Fe₆PtPdNi₂ (space group No. 99), (110) face, 7.5 Å thick | HSEsol | total magnetic moment per atom 2.1 μB/atom
Pt₄Ni₃PdAu₄Ga₄ (space group No. 107) | GGA-PBEsol | B_0 198 GPa
SnGe2 (space group I41/amd), Al substituting for Sn, 1 in 10 | r²SCAN | a-axis lattice constant 4.199 Å | cell parameter along the c axis 17.99 Å | average of the 4 shortest interatomic distances from the doping site 2.490 Å | lattice volume change on a per-atom basis -1.408 %
Zr₄GaSi (space group No. 124), (101) face, 4.1 Å thick | r²SCAN | average nearest-neighbor distance 2.771 Å | film thickness (nucleus to nucleus) 2.631 Å | separation of the closest pair of atoms 2.688 Å
BiNbO₄ (space group No. 88), (101) face, 9.6 Å thick | GGA-PBEsol | surface energy 0.5 J/m^2
CuGa₄AlO₈ (space group No. 216), neutral Hᵢ defect, 28-atom cell, μ_i = μ_i(pure element) | HSE (remark: doubtful: it includes the strain energy of another functional's geometry) | defect formation enthalpy ΔH_f 2.2 eV
BaSr₂Ti₃O₉ (space group No. 164), Nb_{Ti} defect (site 1 of 2), 1 out of 6 | r²SCAN | a-axis lattice constant 5.605 Å | cell parameter along the c axis 6.871 Å | average of the 6 shortest interatomic distances from the doping site 1.990 Å | lattice volume change on a per-atom basis 1.683 %
CaRu₂SiP (space group No. 42) | revTPSS | density of states N(E) averaged over approximately E_F ± 0.4 eV 0.448 states/eV per atom
Sr3Bi2 (space group R-3), As substituting for Bi, 1 in 12 | r²SCAN | calculated energy gap between occupied and unoccupied states 0.029 eV
MgVO₃ (space group No. 63), Au_{V} defect, x_Au = 25% | r²SCAN | total magnetization of the cell 2 Bohr magnetons | highest spin magnetic moment among all atomic sites 0.737 Bohr magnetons
Ti₄CrCN₄ (space group No. 12), neutral Va_{Ti} defect (next to 1 C and 5 N), 30-atom simulation cell | HSE (remark: not the ground state; doubtful: the average over energy may be far from the value at the Fermi level itself, and can even change the other way) | density of states N(E) averaged over approximately E_F ± 0.4 eV 0.185 states/eV per atom
Ti3CoS6 (space group R-3) | PBEsol+DMFT | largest screened d-shell local moment in the paramagnetic phase 0.933 Bohr magnetons | max. instantaneous d moment 1.599 Bohr magnetons | quasiparticle mass enhancement 1/Z 2.212